Calculated properties

With HSE06, we obtain for Ca2AgN (space group Cmcm) a calculated gap between filled and empty levels of 0.000 eV. Calculations on SrMnBi2 (space group C2) with HISS (remark: doubtful) yield a calculated gap between filled and empty levels of 0.166 eV. With WC, we obtain for AgCuGa2Se2Te2 (space group C2) a calculated gap between filled and empty levels of 0.199 eV. With ωB97X, we obtain for Au(Cu) in Cu2CdGeTe4 (space group I-42m) (dopant: Au, 25%) a calculated gap between filled and empty levels of 4.451 eV.